First-principles data

| Formula | Symmetry | Case | Theory | Remark | Result |
|---|---|---|---|---|---|
| reactant complex of the gas-phase reaction Mo(cyclo[CH2CHCHCHCHCHCH])(CO)2 + SiH3NHSiH3 → MoH(cyclo[CH2CHCHCHCHCHCH])(N(SiH3)2)(CO)2 | - | singlet; second reactant: a molecular model of an imide bridge; surface modeled: silicon nitride | ωB97M-V//ωB97X-D3(BJ) | not checked against measurements | H − H(separated reactants) at 298 K -110.5 kJ/mol |
| Mg/O co-substituted wurtzite Al$_{0.67}$Sc$_{0.33}$N (4.17% of cation sites Mg, 4.17% of anion sites O) | - | stress-free, one quasi-random Al30Sc16Mg2N46O2 cell, uniform polarization reversal through the layered hexagonal structure | r2SCAN+rVV10 | - | half of the polarisation reversal 2P_s along the c-axis 104.1 μC/cm²; mean anion–cation relative displacement 1.007 angstrom; average dynamical charge per anion along the switching path -2.98 e |
| a Si dangling bond (backed by two C and one N) near the interface of nitrided SiO2 on 4H-SiC(11-20) | - | 0.6 Å into the 4H-SiC from interface 2, total charge 0, reaction: Si• + H2 → Si-H + H | r²SCAN | one path at one site in one model; the end was held apart, and is no minimum; a doubtful saddle; no saddle lies above both ends; only H's modes are counted; the same calculation in HSE06 missed its lab check | change in forward barrier height due to zero-point energy, for hydrogen -0.110 eV; change in forward barrier height due to zero-point energy, deuterated -0.078 eV; zero-point vibrational energy correction to the reverse activation barrier, ordinary hydrogen (¹H) 0.000 eV; zero-point energy correction to the reverse barrier for deuterium 0.000 eV; ZPE correction to ΔE$_{rxn}$ with ordinary hydrogen (protium) -0.110 eV; ZPE(final state) − ZPE(initial state), D isotope -0.078 eV |
| amorphous In-Ga-Zn oxide (In:Ga:Zn = 3:1:2) | - | O atom (bonded to 2 In and 1 Zn; to 2 In and 2 Zn without the defect; 1.65 Å from the defect) at an O vacancy holding two H (charge +2; as one H on metal and a hydroxyl; the missing O was bonded to 2 In and 1 Ga; nearest metals In at 2.1 Å, In at 2.4 Å, Ga at 2.4 Å, Ga at 3.2 Å and Zn at 3.5 Å) | LAK on r2SCAN geometries | such values missed their lab check; a learned potential made the glass; the sign means little, as η is near 1 | NQCC C_Q for ¹⁷O 3.78 MHz |
| gas-phase dissociative electron attachment e⁻ + SiMe(OMe)2 → Si(OMe)2 + CH3⁻ | - | - | B2GP-PLYP-D3(BJ)//ωB97X-D3(BJ) | not checked against measurements | minimum energy thermochemically required for the reaction at 0 K 1.71 eV |
| amorphous SiO2 with 4.1 OH per nm² | - | reaction [C2HN3]H* + RuO4 → [C2HN3]ORuO2(OH)* at a full inhibitor layer of 1,2,4-triazole (bound by triazole + OH* → C2H2N3* + H2O; 3.4 per nm²), less one molecule per cell,, 1.45 nm² cell | optB88-vdW//r2SCAN+rVV10 | not checked against measurements; one patch of a glass that a learned potential made; the slab has a lower form | reaction energy to the adsorbed products, relative to the separated reactants -1.59 eV |
| Cu(111) (clean surface) | - | reaction C2H3O2* → C2H3O* + O* at a full inhibitor layer of acetic acid (bound by AcOH → C2H3O2* + ½ H2; 6.7 per nm²), 1.48 nm² cell | transition-state theory on r2SCAN+rVV10 | this method missed its lab check on layers' densities and losses | decadic logarithm of the prefactor k$_0$ (in s⁻¹) for the forward step at 250 °C 13.2; log10 of the forward rate constant in s⁻¹ at 250 °C -8.8 |
| amorphous InGaZnO_x (In/Ga/Zn molar ratio 2/1/1) | - | Zn atom (bonded to 4 O; to 3 O without the defect; 2.42 Å from the defect) at interstitial H (charge -1; as a hydroxyl; nearest metals Zn at 2.4 Å, Ga at 2.9 Å, In at 2.9 Å, In at 2.9 Å and In at 3.0 Å) | HSE06 on r2SCAN geometries | such values missed their lab check; a learned potential made the glass; it may ionize in a larger cell; metals trap two of the electrons, and in HSE06 such forms are almost never as stable as charge +1 | nuclear quadrupole coupling constant C_Q of ⁶⁷Zn 49.9 MHz |
| amorphous InGaZnO_x (In/Ga/Zn molar ratio 2/1/2) | - | Zn atom (bonded to 4 O; 2.13 Å from the defect) at an O vacancy (charge +2; the missing O was bonded to 2 Ga and 1 Zn; nearest metals Zn at 2.1 Å, Ga at 2.3 Å, Ga at 2.8 Å, Zn at 3.1 Å and In at 3.1 Å) | r²SCAN | such values missed their lab check; a learned potential made the glass | nuclear quadrupole coupling constant C_Q of ⁶⁷Zn 49.0 MHz; η (EFG) 0.45 |
| the reaction Co(CH2CHCH2)* + O* → Co(CH2CHCH)* + OH* on Co(0001) | - | - | rev-vdW-DF2 | this method puts whole depositions too far uphill | reaction energy E$_{rxn}$, non-interacting separate adsorbates 0.17 eV |
| H$_3$PO$_4$-assisted hydrolysis of the Si–N bond in the SiBN cluster model Si(OH)$_3$-NHBH$_2$ in aqueous solution | - | 3 further explicit waters, etchant at 1 mol/L, direct path with no adduct | LC-ωPBE-D3(BJ)/SMD//B3LYP-D4 | this method missed its lab check; the change with temperature is unreliable; ωB97M-V's Si-N barriers are far below those from measured etch rates | log10 of the per-bond transition state theory rate in s⁻¹ at 80 °C in 1 M etchant -2.8; log10 of the per-bond transition state theory rate in s⁻¹ at 160 °C in 1 M etchant -1.7 |
| Ta$_3$S$_2$ | #39 | r2SCAN structure, axes c < a < b | LAK + Boltzmann transport with a constant mean free path | not checked against measurements; its Fermi surface is small, so slight doping could change this greatly | orbital MR (B ⊥ I, Bλ = 100 T nm, three-axis average) 5.4 %; orbital MR (B ⊥ I, Bλ = 1000 T nm, three-axis average) 170 %; orbital magnetoresistance with field parallel to current (average of three axes, B times mean free path = 100 T nm) 2.7 %; orbital magnetoresistance with field parallel to current (average of three axes, B times mean free path = 1000 T nm) 29 % |